Calculated properties

CoMn3B2 (Fmm2), lattice parameters set to PdMn3B2 values by DFT (PBEsol) (remark: without LO-TO splitting) → highest zone-center phonon frequency 499 cm⁻¹
HfIrCu (Cmcm), ε_biax = -2.25% in the (010) plane, all other strains zero by PET-MAD-S 1.6 (machine-learned potential) → energy relative to the unstrained cell 23.21 meV/atom, mean in-plane stress, positive in tension -10.76 GPa